When one triplet O2 molecule in hydrogenated amorphous SiCN with 21 atomic percent hydrogen (simulated as Si46N32C26H28) (TS structure at the bottleneck window of one cell, a ring made up of 11 Si, 7 C and 4 N, centered 1.83 Å from the nearest atom of the guest-free glass, shortest contact r(O···H) = 1.95 Å) is calculated with r2SCAN+rVV10 (remark: the glass is a bond-switching model; the search can miss sites where the gas takes an electron or reacts; for the intact gas, which may also react with the glass), the Bader charge of the molecule is -0.06 e, the share of the free molecule's spin that stays on it is 0.97, the bond length in the molecule is 1.226 Å, the largest displacement of an atom of the glass is 0.32 Å and the strain energy of the glass is 0.20 eV.

We ran rev-vdW-DF2 on Cp adsorbed on Rh(111) (remark: this method missed its lab check) and found that its formation energy (against CH4(g) and H2(g)) is 3.60 eV.

When BN(CH3)2(ads) → N(CH3)2(ads) + B(ads) on the Mo(111) surface is calculated with rev-vdW-DF2 (remark: this method missed its lab check), the activation barrier from the adsorbed reactant is 1.10 eV.

When the HI/NiAl(110) adsorption system with a bare substrate (molecular adsorbate, areal density 1.08 nm⁻²) is calculated with vdW-DF2 (remark: the same calculation in r2SCAN+rVV10 missed its lab check; at best metastable, as a reacted form is lower in r2SCAN+rVV10), the adsorption energy (negative if bound) is -0.26 eV.

We ran rev-vdW-DF2//r2SCAN+rVV10 on the reaction AlH* + F* + SiH4(g) → AlH2* + SiH3F(g) at a top Al atom (originally bonded to 5 F) on amorphous AlF3 model (1.39 nm² supercell) (remark: not checked against measurements; a state may be metastable; one site of one small amorphous model) and found that its reaction energy of the ligand's uptake is 0.98 eV.

We ran HSE on monoclinic (P21/c) ZrO2 with Sc on 3.12% of the cation sites and Cl on 1.56% of the anion sites (stress-free, one quasi-random Zr31ScO63Cl cell) (remark: not checked against measurements) and found that its shortest edge of the pseudocubic cell is 5.153 Å, its middle edge of the pseudocubic cell is 5.230 Å and its longest edge of the pseudocubic cell is 5.297 Å.

When Ni in place of one Si atom 0.6 Å below the Si-terminated C54-TiSi2(111) surface (axes a < b < c, Ni relaxes off the site) is calculated with rev-vdW-DF2 (remark: this method missed its lab check on pure metals; the clean surface is partly reconstructed), the substitution energy (Ni taken from ferromagnetic solid Ni, Si returned to solid Si) is 0.41 eV and the segregation energy (from the like site 4.4 Å deep, negative if this site is favored) is -0.27 eV.

When octafluorocyclobutane adsorbed on amorphous SiO2 with 4.1 OH per nm² (coverage 0.69 per nm², intact) is calculated with ωB97M-V//r2SCAN+rVV10 (remark: the same calculation in r2SCAN+rVV10 missed its lab check; one small patch, and a learned potential made the glass; the surface is metastable, as it has a lower form), the adsorption energy (negative if bound) is -0.61 eV.

We ran r2SCAN+rVV10//rev-vdW-DF2 on adsorbed C2H6 on Ir(111) (remark: the same calculation in rev-vdW-DF2 missed its lab check) and found that its adsorption energy (negative if bound) is -0.36 eV and its formation energy (against CH4(g) and H2(g)) is 0.44 eV.

When the gas-phase dissociation InMe2I → InMeI + CH3 is calculated with PBE0-D3(BJ)//ωB97X-D3(BJ) (remark: not checked against measurements), the bond dissociation energy at 0 K is 2.52 eV.

When a free-standing 1.9 nm thick (110) film of ruthenium aluminide (Pm-3m) (9 atomic layers thick, top surface covered by an ordered hydrogen overlayer at 7.9 atoms nm⁻²) is calculated with r²SCAN (remark: a slightly lower magnetic state may exist), the density of states at the Fermi level (per atom of the conductor) is 0.824 states/(eV atom).

When an ordered monolayer of the thiol C7H8S (R-SH → RS* + H*, R = benzyl, H* on a surface anion) on clean Cu2O(111) is calculated with optB88-vdW on rev-vdW-DF2 geometries (remark: not checked against measurements; a non-stoichiometric surface may be more stable; a small difference, which magnifies errors; at one density or more, the molecules pull a cation off the surface, and may etch it; at one density or more, includes a rearrangement of the surface), the reaction energy per added molecule (on going from 3.23 to 4.84 per nm², negative if favourable) is -2.0 eV.

When an ordered monolayer of the carboxylic acid C7H6O2 (R-COOH → RCOO* + H*, R = phenyl, H* on a surface anion) on bare α-Al2O3(0001) (5.11 molecules per nm², 2 per cell) is calculated with rev-vdW-DF2 (remark: this kind of calculation missed its lab check; such tilts were far too large), the mean tilt of the tails from the surface normal is 3.5 degrees.

When N on O's site in amorphous In-Zn oxide (In:Zn = 5:1) (at an O site originally bonded to Zn at 1.93 Å, In at 2.10 Å, In at 2.14 Å, Fermi level at the conduction band minimum, against ½N2 and ½O2) is calculated with r²SCAN (remark: a learned potential made the glass; not checked against measurements, and a related check on crystals missed; a single hole may be bound too weakly; one site in one model), the formation energy (charge 0) is 4.48 eV.

We ran r²SCAN on the Si self-interstitial in ruthenium monosilicide (Pm-3m) (two Si atoms sharing one Si site, pair axis roughly ∥ ⟨02-1⟩) and found that its relaxation volume (108-site supercell) is 24.7 Å³ and its Bader charge of the interstitial Si atom is 1.35 e.

We ran transition-state theory on rev-vdW-DF2//r2SCAN+rVV10 on the reaction Ru(PhEt)(Et-chd) → Ru(PhEt)* + Et-chd* (Ru(PhEt)(Et-chd) = (1-ethyl-1,4-cyclohexadiene)(ethylbenzene)ruthenium) at a full inhibitor layer of trimethoxy(propyl)silane (bound by Si(nPr)(OMe)3 → SiC6H15O3* + ½ H2; 1.9 per nm²) on pristine Ru(0001) (surface cell area 1.57 nm², p = 10 Pa) (remark: not checked against measurements; a higher saddle may lie on the way; a spectator ligand has slipped on or left its metal; from a constrained structure, not a true saddle; the inhibitors move aside, over an unknown barrier; with estimated vibrations) and found that its log10 of the reverse rate constant in s⁻¹ (250 °C) is -3.1.

When the gas-phase dissociative electron attachment e⁻ + RuMeCl → RuMe + Cl⁻ is calculated with B2GP-PLYP-D3(BJ)//ωB97X-D3(BJ) (remark: not checked against measurements; a ground state's spin is unsure), the thermochemical threshold energy at 0 K is 0.11 eV.

We ran HSE on a sulfur divacancy in cubic zinc sulphide (minimum-energy configuration at every charge state) (remark: not checked against measurements) and found that its lowest principal value of the elastic dipole (positive if it expands the crystal) (charge -2, Fermi level at the valence band top) is -23.1 eV, its middle principal value of the elastic dipole (positive if it expands the crystal) (charge -2, Fermi level at the valence band top) is -19.3 eV and its highest principal value of the elastic dipole (positive if it expands the crystal) (charge -2, Fermi level at the valence band top) is -13.1 eV.

We ran ωB97X-D3(BJ) on the gas-phase reaction MoOF4 + cyclo[CH2SiH2CH2SiH2] → MoO(CH2SiH2CH2SiH2F)F3 (second reactant: a molecular model of a carbosilane ring of two Si; surface modeled: a low-k organosilicate) and found that its reaction entropy at 298 K and 1 bar is -149.7 J/(mol K) and its zero-point contribution to the reaction enthalpy is 7.4 kJ/mol.

When an Al atom (bonded to 3 C, and to Si of the surface) of intact adsorbed AlEt3 on Si(100)-p(2×2) (clean, buckled dimers) (θ = 0.85 nm⁻²) is calculated with HSE06 ΔSCF on r2SCAN+rVV10 geometries (remark: not checked against measurements; at best metastable, as a reacted form is lower), the core-level Al 2p3/2 binding-energy shift (relative to Al bonded to 3 C in gaseous AlEt3) is -2.40 eV.

When an F atom (bonded to 2 Hf of the surface) of the adsorbed product of the step MoF6 → MoF5* + F* on bare, unpassivated (-111) surface of the monoclinic polymorph of HfO2 (θ = 0.76 nm⁻²) is calculated with PBEsol ΔSCF on r2SCAN+rVV10 geometries (remark: not checked against measurements; the product may have lower forms), the core-level F 1s binding-energy shift (relative to F bonded to Mo in gaseous MoF6) is -2.82 eV.

We ran ωB97X-D3(BJ) on the protolysis transition state (IrF6 + HN(CH3)2 → Ir(N(CH3)2)F5 + HF, gas phase) (via the spin-doublet route) (remark: spin-contaminated) and found that its H-F distance (forming bond) is 0.97 Å and its H-F Mayer bond order (forming bond) is 0.83.

We ran PBE0-D3(BJ)/SMD//B3LYP-D4 with no outer waters on the aqueous conversion of [Cu(C3H3NS)(H2O)5]²⁺ (octahedral, doublet, ligand bound by 1 ring N) to [Cu(C3H3NS)(H2O)3]²⁺ (square planar, doublet, ligand bound by 1 ring N) (balanced by liquid water; ligand, in any protonation state: thiazole) (remark: not checked against measurements) and found that its standard Gibbs energy change at 25 °C is 21.5 kJ/mol.

When B on Ge's site at the 90° Shockley partial in Ge (Fd-3m) (Burgers vector 1/6⟨112⟩, line along ⟨110⟩, glide plane (111), core structure: glide set, with the double-period reconstruction, one defect per 16.1 Å of line) is calculated with HSE06 on r2SCAN geometries (remark: not checked against measurements; an electronic state is unsure), the most stable charge state (at the core, Fermi level at mid-gap) is -1 e and the most stable charge state (in the bulk, Fermi level at mid-gap) is -1 e.

We ran ωB97M-V//ωB97X-D3(BJ) on the gas-phase dissociation SiMe2(SiH3)⁻ → SiMe2 + SiH3⁻ (remark: not checked against measurements) and found that its dissociation energy at 0 K is 2.14 eV.

We ran r2SCAN with a full core hole on an O atom (neighbours Ga at 1.89 Å (which has 4 O), Zn at 2.02 Å (4 O), In at 2.24 Å (6 O), In at 2.42 Å (5 O); 2.7 Å from the defect) at an O vacancy (charge 0; the missing O was bonded to 4 In; nearest metals In at 1.7 Å, In at 1.9 Å, In at 2.1 Å, In at 2.6 Å and Zn at 3.2 Å) in amorphous In-Ga-Zn oxide (In:Ga:Zn = 5:1:3) (remark: such values missed their lab check; a learned potential made the glass; it may ionize in a larger cell) and found that its shift of the onset of the O K-edge absorption (relative to the same atom without the defect) is 0.01 eV and its shift of the centroid of the O K-edge absorption (relative to the same atom without the defect) is -0.39 eV.

When ScGe (Cmcm) (r2SCAN structure, axes c < a < b) is calculated with r2SCAN + spin-orbit coupling, the product ρλ of resistivity and mean free path (constant mean free path, along a) is 50.3 ×10⁻¹⁶ Ω m², the product ρλ of resistivity and mean free path (constant mean free path, along b) is 29.4 ×10⁻¹⁶ Ω m², the product ρλ of resistivity and mean free path (constant mean free path, along c) is 7.41 ×10⁻¹⁶ Ω m² and the product ρλ of resistivity and mean free path (constant mean free path, from the conductivity's mean over directions) is 15.9 ×10⁻¹⁶ Ω m².

We ran ωB97X-D3(BJ) on gaseous GaOI⁺ (doublet, cation of: iodooxogallium) and found that its Ga-O distance is 1.761 Å, its Ga-I distance is 2.332 Å and its I-Ga-O angle is 180 degrees.

We ran ωB97M-V//PBE0-D3(BJ) on the gas-phase reaction Ir(hfac)(CO)2 → Ir(CO)2 + hfac (hfac: hexafluoroacetylacetonato) (remark: not checked against measurements; spin-orbit coupling is treated only roughly) and found that its bond dissociation enthalpy at 298 K is 434.6 kJ/mol, its Gibbs energy of reaction at 298 K and 1 bar is 371 kJ/mol, its Gibbs energy of reaction at 500 K and 1 bar is 326 kJ/mol and its Gibbs energy of reaction at 700 K and 1 bar is 282 kJ/mol.

We ran ωB97M-V//ωB97X-D3(BJ) on gaseous AlH2(NCO) (name: dihydrido(isocyanato)aluminium) and found that its N 2p share of the orbital emptied by vertical ionization is 39 %, its H 1s share of the orbital emptied by vertical ionization is 29 %, its O 2p share of the orbital emptied by vertical ionization is 23 %, its Al 3p share of the orbital emptied by vertical ionization is 5 % and its root-mean-square radius of the orbital emptied by vertical ionization is 2.2 Å.

We ran r2SCAN+rVV10 on the band of the antisymmetric N-H stretch of hydrogen-bonded NH2 bonded to Si (one mode per cell) at the reacting site after the step N-H* + HfCp(NMe2)3 → N-Hf(C5H5)(NMe2)2* + HNMe2 on β-Si3N4(0001) (NH2: 6.0 nm⁻², NH: 6.0 nm⁻²) (1.5 nm² surface cell) (remark: not checked against measurements; the product may have lower forms) and found that its infrared intensity (per cell, field normal to the surface) is 23 km/mol.

When LaCoGe3 (I4mm) (r2SCAN structure) is calculated with GGA-PBEsol, the product ρλ of resistivity and mean free path (constant mean free path, along a) is 21.9 ×10⁻¹⁶ Ω m², the product ρλ of resistivity and mean free path (constant mean free path, along c) is 18.3 ×10⁻¹⁶ Ω m² and the product ρλ of resistivity and mean free path (constant mean free path, from the conductivity's mean over directions) is 20.5 ×10⁻¹⁶ Ω m².